Computed values

PBEsol ΔSCF on r2SCAN+rVV10 geometries run on hydroxylated (1̄11) surface of monoclinic HfO₂ with 2.3 terminal and 2.3 bridging OH groups per nm², Hf atom (in C9H24HfN3O3; bonded to 3 N, and to 2 O of the surface) of the adsorbed product of the step O-Hf(NEtMe)3* + O3 → O-Hf(NEtMe)2(NMeCHMe-OOOH)* (earlier: Hf(NEtMe)4 binds at O-H and loses NEtMe as HNEtMe), at a coverage of 0.76/nm² (remark: its lab check passed, but had no case like this; the product may have lower forms; less sure for a transition metal in a compound) finished: core-level Hf 4f7/2 binding-energy shift (relative to the substrate's own line) = -0.46 eV